DFT results

EtSH adsorbed on fluorinated bixbyite In2O3(111), with 10.1 F per nm², not dissociated, surface concentration 0.56E14 cm-2
functional: r2SCAN+rVV10
remark: one of several forms of this termination
adsorbate net charge from Bader analysis: 0.23 e
adsorbate-induced shift of the vacuum level: -0.58 eV

isolated Ta adatom on single-layer WSe2
functional: r2SCAN+rVV10
remark: the adatom is metastable, as it's lower once it enters or rearranges the surface
adatom–Se bond length (shortest) at the most stable site: 2.52 angstrom
vertical distance above the outermost atom of the clean surface, at the minimum-energy site: 1.60 angstrom
q_Bader at the most stable adsorption site: 0.72 e
absolute Hirshfeld spin moment of the adatom at its most stable site: 3.02 Bohr magnetons

the reaction SiH2OC(CF3)(CHC(CF3)(O))* → SiHOC(CF3)(CHC(CF3)(O))* + H* on Rh(100)
functional: rev-vdW-DF2
remark: not checked against measurements
ΔE_rxn (species adsorbed separately): -0.96 eV

quartz (silica) (P3_221, No. 154), Mg_Si–F_O pair, net magnetization 1 μB (q = 0), 0 μB (q = -1)
functional: DFT (r2SCAN)
remark: this method missed its lab check
transition level ε(0/1-) measured from the VBM: 1.29 eV
transition level ε(0/1-) measured down from the CBM: 5.32 eV